{"compound": "MoHfN2", "space_group": "P-6m2", "method": "DFT-LDA", "remark": "doubtful: it includes the strain energy of another functional's geometry", "formation energy [eV per atom]": -1.29}
{"compound": "ordered MoS1.5Te0.5", "space_group": "P3m1", "system": "Re atom occupying a Mo lattice site (Re_Mo) (next to 6 S), 1/8 substitution", "method": "PBE+D3(BJ)", "substitution energy [eV]": 1.80}